compound, space group, system, theory, result
In3AlAs4, P-43m, "Sn on As's site, an ordered alloy", HSE06, "distance from the Sn atom to its nearest neighbour, Al (charge +1) 2.62 Å; displacement of the Sn atom from the lattice site (charge +1) 0.12 Å; distance from the Sn atom to its nearest neighbour, Al (charge -1) 2.59 Å; displacement of the Sn atom from the lattice site (charge -1) 0.04 Å"
zinc-blende AlP, F-43m, Sn on P's site, HSE06, "distance from the Sn atom to its nearest neighbour, Al (charge +2) 2.59 Å; displacement of the Sn atom from the lattice site (charge +2) 0.23 Å; distance from the Sn atom to its nearest neighbour, Al (charge +1) 2.58 Å; displacement of the Sn atom from the lattice site (charge +1) 0.10 Å"